First-principles data

Calculations on HgZnS2 [P3m1] (-3% uniaxial strain along [11-20]) with SevenNet-l3i5 (machine-learned potential) yield a minimum optical phonon frequency ω_min at the Γ point (imaginary modes negative) of 43.26 1/cm.

Calculations on RbKHgO2 [#107] (+2.4% uniaxial strain along [001]) with DFT-PBE yield a minimum optical phonon frequency ω_min at the Γ point (imaginary modes negative) of 64.27 1/cm, a mean high-frequency relative permittivity of 3.026 and a directionally averaged long-wavelength refractive index of 1.740.

Calculations on TiSi3O8 [C2/m] (on the lattice of GeSi3O8) with DFT-PBEsol yield a minimum optical phonon frequency ω_min at the Γ point (imaginary modes negative) of 131.3 1/cm, a mean high-frequency relative permittivity of 4.530 and a directionally averaged long-wavelength refractive index of 2.128.

Calculations on Al2PSb [R3m] with DFT-PBEsol yield a minimum optical phonon frequency ω_min at the Γ point (imaginary modes negative) of 69.25 1/cm.

With DFT-r2SCAN, we obtain for C40 chromium disilicide (+2.4% uniaxial strain along [0001], other dimensions held) a minimum optical phonon frequency ω_min at the Γ point (imaginary modes negative) of 207.0 1/cm.

Calculations on In6AlP7 [#119] with GFN1-xTB (tight binding) yield a minimum optical phonon frequency ω_min at the Γ point (imaginary modes negative) of 38.84 1/cm.

With revPBE, we obtain for a two-dimensional (2D) nanosheet of zinc thioaluminate a minimum optical phonon frequency ω_min at the Γ point (imaginary modes negative) of 45.56 1/cm.

Calculations on B2 ruthenium aluminide (+2.4% uniaxial strain along [110], other dimensions held) with DFT-PBEsol yield a minimum optical phonon frequency ω_min at the Γ point (imaginary modes negative) of 291.4 1/cm.

Calculations on InAl2As3 [#156] with DFT-PBEsol yield a minimum optical phonon frequency ω_min at the Γ point (imaginary modes negative) of 46.52 1/cm.

With PET-OMAD-S+D3(BJ) (machine-learned potential), we obtain for Y2ScInN4 [#139] (+2% biaxial strain in the (110) plane) a minimum optical phonon frequency ω_min at the Γ point (imaginary modes negative) of 85.60 1/cm.

Calculations on D022 titanium trialuminide [#139] with DFT-r2SCAN yield a minimum optical phonon frequency ω_min at the Γ point (imaginary modes negative) of 205.8 1/cm.

Calculations on ordered AlP0.5As0.5 [#160] (-0.5% biaxial strain in the (0001) plane) with DFT-PBEsol yield a minimum optical phonon frequency ω_min at the Γ point (imaginary modes negative) of 84.92 1/cm and a mean high-frequency relative permittivity of 8.883.

With DFT-PBE, we obtain for GaAlNP [#156] (+1.6% biaxial strain in the (0001) plane) a minimum optical phonon frequency ω_min at the Γ point (imaginary modes negative) of 76.63 1/cm.

With DFT-PBEsol, we obtain for BeZnS2 [#160] (+2% biaxial strain in the (0001) plane) a minimum optical phonon frequency ω_min at the Γ point (imaginary modes negative) of 110.8 1/cm, a mean high-frequency relative permittivity of 5.697, a directionally averaged long-wavelength refractive index of 2.387 and a linear birefringence (e-ray index minus o-ray index) of 0.002.

With PET-MAD-S 1.6 (machine-learned potential), we obtain for MgPbSe2 [#160] a minimum optical phonon frequency ω_min at the Γ point (imaginary modes negative) of 19.99 1/cm.

Calculations on copper scandium oxide [#194] (on the lattice of CuGaO2) with MACE-MPA-0 (machine-learned potential) yield a minimum optical phonon frequency ω_min at the Γ point (imaginary modes negative) of 46.74 1/cm.